Computed values

According to GFN1-xTB (tight binding), rutile titanium(IV) oxide has a m_h* (harmonic average over directions) of 0.850 m0. In experiments on TiO2 (anatase, I41/amd), the hole mass is 0.8 m_e.

At the PBEsol level, Ba2ZrTiO6 (space group #123) (+3% uniaxial strain along [001], other dimensions held) (remark: doubtful) shows a m_h* (harmonic average over directions) of 1.451 m0.

At the PBEsol level, RbPbI2Br (space group #47) (at 3 GPa) shows a m_h* (harmonic average over directions) of 0.271 m0.

At the PBE+D3(BJ) level, WMoSe3Te (space group #156) (-1% biaxial strain in the (0001) plane) shows a m_h* (harmonic average over directions) of 1.933 m0, an energy difference ΔE with respect to the unstrained lattice of 2.999 meV/atom and a mean in-plane stress σ_∥ (positive = tensile) of -2.184 GPa.

According to PBE, Sc2O3 (scandium(III) oxide) (space group #160) (+2.4% uniaxial strain along [11-20], other dimensions held) has a m_h* (harmonic average over directions) of 0.962 m0, an energy difference ΔE with respect to the unstrained lattice of 5.028 meV/atom and a uniaxial stress (tension positive) of 5.574 GPa.

According to PBEsol, AuSbV2O7 (space group #5) (+3% biaxial strain in the (001) plane, other dimensions held) (remark: doubtful) has a m_h* (harmonic average over directions) of 1.801 m0.

According to PBEsol, Y2HfZrO7 (space group #8) (on the lattice of Y2HfGeO7) (remark: doubtful) has a m_h* (harmonic average over directions) of 1.838 m0.

At the rev-vdW-DF2 level, BaPbO2 (space group #28) shows a m_h* (harmonic average over directions) of 0.447 m0.

At the PBEsol level, CdZnS2 (space group #186) shows a m_h* (harmonic average over directions) of 0.374 m0.

According to PBEsol, Ba6SiGeO10 (space group #121) (-1% biaxial strain in the (110) plane) (remark: doubtful) has a m_h* (harmonic average over directions) of 1.116 m0.

At the PBEsol level, Y2Ga2AlN5 (space group #166) shows a m_h* (harmonic average over directions) of 0.458 m0.

According to LDA, NaBiS2 (sodium bismuth disulfide) (space group #166) (remark: doubtful) has a m_h* (harmonic average over directions) of 1.279 m0.

According to PBE, YScLa2O6 (space group #164) (remark: doubtful) has a m_h* (harmonic average over directions) of 3.524 m0.

According to PBE, BaGaAlTe4 (space group #23) has a m_h* (harmonic average over directions) of 0.330 m0.

According to r²SCAN+rVV10, CaAl2HfO6 (space group #123) (remark: doubtful) has a m_h* (harmonic average over directions) of 0.821 m0.

According to r2SCAN, InGaAl2N4 (space group #187) (at 2 GPa) has a m_h* (harmonic average over directions) of 0.601 m0.